When a polar o-phase (Pca21) ZrO₂ (110) film with 10 layers of metal ions and vacuum on both sides (polar axis: c, adsorbates: none) is calculated with r2SCAN+rVV10 (remark: this method missed its lab check), the interlayer relaxation between cation layers 1 and 2 relative to the bulk (numbered from the surface, averaged over both faces) is -17.1 %, the interlayer relaxation between cation layers 2 and 3 relative to the bulk (numbered from the surface, averaged over both faces) is 7.7 %, the interlayer relaxation between cation layers 3 and 4 relative to the bulk (numbered from the surface, averaged over both faces) is -4.8 %, the interlayer relaxation between cation layers 4 and 5 relative to the bulk (numbered from the surface, averaged over both faces) is 2.0 % and the interlayer relaxation between cation layers 5 and 6 relative to the bulk (numbered from the surface, averaged over both faces) is -2.0 %.
We ran r2SCAN+rVV10 on a freestanding HfO₂ membrane with (111) faces and 5 cation layers, derived from the monoclinic P21/c polymorph (1 O per face in a 49 Å² surface unit cell, each replaced with 2 Cl) (remark: not checked against measurements) and found that its interlayer relaxation between cation layers 1 and 2 relative to the bulk (numbered from the surface, averaged over both faces) is 0.1 % and its interlayer relaxation between cation layers 2 and 3 relative to the bulk (numbered from the surface, averaged over both faces) is -0.1 %.
We ran r2SCAN+rVV10 on a polar o-phase (Pca21) Hf₀.₅Zr₀.₅O₂ (010) film with 4 layers of metal ions and vacuum on both sides (polar axis c, Hf and Zr in alternate planes, in-plane lattice relaxed, with areas as cut, bare) (remark: this method missed its lab check) and found that its interlayer relaxation between cation layers 1 and 2 relative to the bulk (numbered from the surface, averaged over both faces) is -4.2 % and its interlayer relaxation between cation layers 2 and 3 relative to the bulk (numbered from the surface, averaged over both faces) is 0.4 %.